F on O's site next to La on Zr's site in monoclinic ZrO2 (P21/c) (charge +1, spin 1/2, on the O site with 3 Zr at a mean 2.09 Å, about C1 symmetry, nucleus: Zr with 7 O at 2.02 to 2.37 Å, 2.12 Å from the atom with the most spin) was studied in PBEsol on HSE06 geometries (remark: a lower, rearranged state exists; the isotropic part is numerically unsure by about 3 MHz; the isotropic part lacks core polarization), where its isotropic component of the ⁹¹Zr hyperfine tensor equals 9.74 MHz. Within HSE06, a near-interface Ge vacancy in SiO2/Si0.75Ge0.25(001) (Si0.75Ge0.25 pseudomorphic to Si) (at a depth of 6.1 Å in the Si0.75Ge0.25 from interface 2, with 1 Ge + 3 Si as nearest neighbors) (remark: one site in one model; a nearby site is lower; a lower state of another sort isn't counted; not converged with the cell's size; this method missed its lab check) is found to have a 0/-1 CTL relative to the Si0.75Ge0.25 VBM of 0.45 eV, a conduction band minimum of Si0.75Ge0.25 minus the (0/-1) charge transition level of 0.46 eV, a thermodynamic transition level ε(0/-1) relative to the valence band maximum of amorphous SiO2 of 4.86 eV, a separation between the amorphous SiO2 conduction-band edge and the 0/-1 trap level, EC − Et of 2.61 eV, a -1/-2 CTL relative to the Si0.75Ge0.25 VBM of 0.75 eV and a conduction band minimum of Si0.75Ge0.25 minus the (-1/-2) charge transition level of 0.17 eV. A C atom (in C2H5; bonded to 3 H and C) of reacted GaEt3 (split into C4H10Ga (on Ge) and C2H5 (on Ge)) on clean Ge(100)-p(2×2) with buckled dimers (surface coverage 0.78 nm⁻²) was studied in r2SCAN on r2SCAN+rVV10 geometries (remark: other products may be lower), where its ground-state q_Bader(C) equals 0.01 e, its C Bader charge (core-hole state, incl. hole charge) equals -1.10 e and its extra electrons in the adsorbate's Bader volumes with the core hole relative to the ground state (overestimate of charge transfer) equals 0.21. Within RPBE//rev-vdW-DF2, the reaction NH3* → NH2* + H* on Ru(10-15) precovered with 0.6 cymene per nm² (1.69 nm² cell, cymene: p-cymene) (remark: the barrier may be too high, as the path starts above the reactants' lowest state; the search may have missed a lower arrangement of the layer) is found to have a forward activation barrier from the adsorbed reactant of 0.94 eV and a reverse barrier referenced to the products adsorbed separately of 1.51 eV.